Computed values

Q: What does GGA-PBEsol give for silver(III) oxide (space group #43) (under uniaxial strain of +3% in the [001] direction)?
A: The wavenumber of the lowest-lying optical phonon at the Brillouin zone centre (negative if imaginary) is 105.5 cm⁻¹.